Q: What does DFT (PBEsol) give for Cs2SnP2 (Ibam)?
A: The bulk modulus K is 19 GPa.

Q: What does r2SCAN+D4 give for orthorhombic InAl3P3As (Pmm2)?
A: The static relative permittivity is 10.3.